r2SCAN run on HfZrO4 [Pc], La on Zr's site next to interstitial H, polar orthorhombic phase, Hf and Zr in alternate (001) planes, charge -2 (remark: such values missed their lab check, which had only other elements) finished: initial-state Zr 3d binding-energy shift from the perfect crystal (one atom 2.6 Å from the defect's centre) = -0.23 eV